Calculated properties

Task: estimate the DFT-r2SCAN result for cesium dititanate (space group P-43m).
Answer: net magnetic moment μ 0.00 Bohr magnetons per atom

Q: What does DFT-r2SCAN give for Mn2 Rb2 S4 Zn1 (space group P42/nnm)?
A: The net magnetic moment μ is 0.00 Bohr magnetons per atom.

Q: What does DFT-r2SCAN give for Co1 P2 W1 (space group P63/mmc)?
A: The net magnetic moment μ is 0.00 Bohr magnetons per atom.

Task: estimate the DFT-PBEsol result for Mo3 P2 Ta2 W1 (space group C2).
Answer: net magnetic moment μ 0.00 Bohr magnetons per atom

Task: estimate the r2SCAN+U result for F5 K2 Ni1 (space group Immm).
Answer: net magnetic moment μ 0.00 Bohr magnetons per atom

Q: What does DFT-r2SCAN give for Ir1 Li1 O4 Ti1 (space group Imma)?
A: The net magnetic moment μ is 0.00 Bohr magnetons per atom.

Q: What does r2SCAN+rVV10 give for AcZn2Ge2 (space group I4/mmm)?
A: The net magnetic moment μ is 0.00 Bohr magnetons per atom.

Q: What does DFT-r2SCAN give for Bi1 F1 O2 Pb1 (space group Pm)?
A: The net magnetic moment μ is 0.00 Bohr magnetons per atom.

Q: What does r2SCAN+rVV10 give for Bi2RhTe3Cl3 (space group P31m)?
A: The net magnetic moment μ is 0.00 Bohr magnetons per atom.

Task: estimate the DFT-PBE result for Pd1 S1 Ta5 W3 (space group P4/nmm).
Answer: net magnetic moment μ 0.00 Bohr magnetons per atom

Task: estimate the DFT-r2SCAN result for F6 Pa1 Tl1 (space group R-3).
Answer: net magnetic moment μ 0.00 Bohr magnetons per atom

Q: What does r2SCAN+rVV10 give for vanadium pentoxide (space group Fdd2)?
A: The net magnetic moment μ is 0.00 Bohr magnetons per atom.

Task: estimate the DFT-r2SCAN result for MoIrPtAl7 (space group I4mm).
Answer: net magnetic moment μ 0.10 Bohr magnetons per atom

Task: estimate the DFT-r2SCAN result for K1 O6 Ta1 W1 (space group R3).
Answer: net magnetic moment μ 0.00 Bohr magnetons per atom

Task: estimate the r2SCAN+rVV10 result for Br3 Rb1 V1 (space group C2221).
Answer: net magnetic moment μ 0.00 Bohr magnetons per atom

Task: estimate the r2SCAN+rVV10 result for Ca1 Li1 Sb1 (space group F-43m).
Answer: net magnetic moment μ 0.00 Bohr magnetons per atom

Task: estimate the PBE+U result for Cl4 Sn1 V1 (space group I212121).
Answer: net magnetic moment μ 0.00 Bohr magnetons per atom

Q: What does DFT-PBE give for Ag2 Al7 Ca3 (space group R-3m)?
A: The net magnetic moment μ is 0.00 Bohr magnetons per atom.

Q: What does r2SCAN+U give for O6 Ra2 Tc1 Ti1 (space group Amm2)?
A: The net magnetic moment μ is 0.00 Bohr magnetons per atom.

Task: estimate the r2SCAN+rVV10 result for Na1 Ni4 P2 (space group P42/mnm).
Answer: net magnetic moment μ 0.00 Bohr magnetons per atom

Q: What does HSEsol give for Ag1 Na1 S3 Si1 (space group Cc)?
A: The net magnetic moment μ is 0.00 Bohr magnetons per atom.

Task: estimate the DFT-HSE06 result for potassium tetrafluoroborate (space group P-43m).
Answer: net magnetic moment μ 0.00 Bohr magnetons per atom

Q: What does DFT-HSE06 give for As1 Li1 S1 Zr1 (space group R3m)?
A: The net magnetic moment μ is 0.00 Bohr magnetons per atom.

Task: estimate the r2SCAN+rVV10 result for YPtAs (space group P63/mmc).
Answer: net magnetic moment μ 0.00 Bohr magnetons per atom

Task: estimate the r2SCAN+rVV10 result for CsSrCl3 (space group R-3).
Answer: net magnetic moment μ 0.00 Bohr magnetons per atom

Task: estimate the DFT-r2SCAN result for Lu1 Tl3 (space group I4/mmm).
Answer: net magnetic moment μ 0.00 Bohr magnetons per atom

Q: What does r2SCAN+U give for Al1 Cs1 F6 V1 (space group Imma) (remark: the magnetic order is undecided)?
A: The net magnetic moment μ is 0.33 Bohr magnetons per atom.

Task: estimate the DFT-r2SCAN result for Cs2KRhF6 (space group Fm-3m).
Answer: net magnetic moment μ 0.00 Bohr magnetons per atom

Task: estimate the DFT-r2SCAN result for NaOH (space group Cmcm).
Answer: net magnetic moment μ 0.00 Bohr magnetons per atom

Q: What does PBE0 give for Al1 F6 Lu1 (space group Fm-3m)?
A: The net magnetic moment μ is 0.00 Bohr magnetons per atom.

Task: estimate the r2SCAN+rVV10 result for At1 Ba2 Bi1 (space group R-3m).
Answer: net magnetic moment μ 0.00 Bohr magnetons per atom

Q: What does DFT-r2SCAN give for Ca2 Ni1 Si2 (space group C2/m)?
A: The net magnetic moment μ is 0.00 Bohr magnetons per atom.